Simulation summary

formula  symmetry  system  method  remark  result  experiment
AlGa4P5  No. 119  at 1.5 GPa  DD-r2SCANH  doubtful  refractive index at 193 nm 2.102  -
TlRbK2Cl4  P2/m  -  GGA-PBEsol  -  refractive index at 193 nm 1.484; extinction coefficient at 193 nm 0.779; long-wavelength refractive index (mean over directions) 1.678  -
CdPbSeTe  No. 129  -  PBEsol+D3(BJ)  -  refractive index at 193 nm 1.250; extinction coefficient at 193 nm 1.668  -
YLuH2O2S2  Pm  +2.4% biaxial strain in the (001) plane  r²SCAN  doubtful  refractive index at 193 nm 2.215  -
Mg2Y3  No. 123  at 1.5 GPa  optPBE-vdW  doubtful  refractive index at 193 nm 0.827  -
Ag4CuAl5  P4/mmm  on the lattice of Rh4CuAl5  GGA-PBEsol  doubtful: two programs disagree under PBEsol  refractive index at 193 nm 0.760; extinction coefficient at 193 nm 1.717  -
MnAu5  Pmmn  spins ferromagnetic  r²SCAN  doubtful: two programs disagree under PBEsol  refractive index at 193 nm 1.395  -
Se  No. 166  at 1.5 GPa  r2SCAN+D3(BJ)  -  refractive index at 193 nm 1.547; extinction coefficient at 193 nm 1.168  Se (red amorphous) at ambient pressure: refractive index = 2.92
Ca2GeHfO6  No. 87  -  HSE06  doubtful: two programs disagree under PBEsol  refractive index at 193 nm 2.313; extinction coefficient at 193 nm 0.000  -
AlO4V  No. 141  -  GGA-PBEsol  -  refractive index at 193 nm 1.665; extinction coefficient at 193 nm 0.706; long-wavelength refractive index (mean over directions) 2.086; birefringence (extraordinary less ordinary index) 0.000  -
In3Ga5Sb5As3  Pmm2  -  GGA-PBEsol  doubtful  refractive index at 193 nm 0.742  -
AgAs4BC4  No. 215  -  GGA-PBEsol  -  refractive index at 193 nm 1.485; extinction coefficient at 193 nm 0.951; long-wavelength refractive index (mean over directions) 2.036; birefringence (extraordinary less ordinary index) 0.000  -
NaBrF2  R-3m  -3.6% biaxial strain in the (0001) plane  r²SCAN  doubtful: two programs disagree under PBEsol  refractive index at 193 nm 2.729; extinction coefficient at 193 nm 1.413  -
Pd9InSn2  P4/mmm  -  r²SCAN  doubtful: two programs disagree under PBEsol  refractive index at 193 nm 1.391  -
Rh5GaAs  P4/mmm  on the lattice of Pt5GaAs  GGA-PBEsol  doubtful: two programs disagree under PBEsol  refractive index at 193 nm 1.415  -
Ag3SbSn2  No. 123  -  GGA-PBEsol  -  refractive index at 193 nm 0.715; extinction coefficient at 193 nm 1.943  -
NiAg8  I4/mmm  -  r²SCAN  doubtful: two programs disagree under PBEsol  refractive index at 193 nm 0.962  -
Al2SSe3Tl2  No. 6  -  GGA-PBEsol  doubtful  refractive index at 193 nm 1.622  -
CaPRh  No. 131  -  r²SCAN  -  refractive index at 193 nm 1.794; extinction coefficient at 193 nm 1.262  -
Al5CuPt4  No. 123  -  MGGAC  -  refractive index at 193 nm 1.896; extinction coefficient at 193 nm 1.680  -
Cu2MgPd3  No. 164  -  GGA-PBEsol  doubtful: two programs disagree under PBEsol  refractive index at 193 nm 1.044  -
HKSe  No. 9  -  GGA-PBEsol  -  refractive index at 193 nm 1.609; extinction coefficient at 193 nm 0.791; long-wavelength refractive index (mean over directions) 1.573  -
CaO3Sb  No. 148  -  GGA-PBEsol  -  refractive index at 193 nm 2.084; extinction coefficient at 193 nm 1.081; long-wavelength refractive index (mean over directions) 2.399  -
Sr2HgGe  Pm-3m  -  revTPSS  -  refractive index at 193 nm 0.872  -